Calculated properties

According to r²SCAN+rVV10, an adsorbed Pd monomer at a type-B step (triangular microfacet) on Hf(0001) (remark: this method missed its lab check on barriers; the slab's magnetism may be an artefact) has an upper-terrace diffusion barrier (hopping) of 0.221 eV, a step-edge diffusion barrier (hopping along the step's foot) of 0.159 eV, a step-edge crossing barrier for a downward hop, referenced to the adatom at the upper edge of 1.413 eV, an Ehrlich–Schwöbel barrier via hopping (saddle-point energy at the step minus that on the terrace) of 1.110 eV, a step-edge exchange barrier for downward transport, referenced to the adatom at the upper edge of 0.765 eV and a saddle-point energy for step descent by exchange relative to the terrace-diffusion saddle point of 0.462 eV.

At the DFT-HSE06 level, F at an interstitial site neighboring substitutional Te in diamond cubic elemental silicon (charge 0, spin 1/2, about C3v symmetry, nucleus: Si with 4 Si at 2.35 to 2.36 Å, 5.78 Å from the atom with the most spin, mean of 3 alike) (remark: the cell is far too small for this state; sensitive to the k-mesh; rough, as it's sensitive to the k-mesh; the isotropic part lacks core polarization) shows a ²⁹Si A-tensor principal component of least magnitude of -23.7 MHz, a median-magnitude eigenvalue of A(²⁹Si) of -23.8 MHz and a ²⁹Si A-tensor eigenvalue of greatest magnitude of -24.6 MHz.

At the DFT-HSE06 level, Pb at the Hf position in baddeleyite-type hafnium(IV) oxide (charge +1, spin 1/2, about C1 symmetry, nucleus: O with 3 Hf at 2.04 to 2.16 Å, 2.66 Å from the atom with the most spin) (remark: the sign means little, as η is near 1) shows an eQV_zz/h at the ¹⁷O nucleus of 1.01 MHz and an asymmetry parameter η of 0.92.

According to G0W0@ωB97X-D3(BJ)//ωB97X-D3(BJ), gaseous Mg(OH)(hfac) (name: (hexafluoroacetylacetonato)(hydroxo)magnesium) (remark: not checked against measurements) has a binding energy of the occupied level numbered 14 from the HOMO, degenerate sets counted once of 17.8 eV, a binding energy of the occupied level numbered 15 from the HOMO, degenerate sets counted once of 19.0 eV, a binding energy of the occupied level numbered 16 from the HOMO, degenerate sets counted once of 19.0 eV, a binding energy of the occupied level numbered 17 from the HOMO, degenerate sets counted once of 20.8 eV, a binding energy of the occupied level numbered 18 from the HOMO, degenerate sets counted once of 21.5 eV and a binding energy of the occupied level numbered 19 from the HOMO, degenerate sets counted once of 22.5 eV.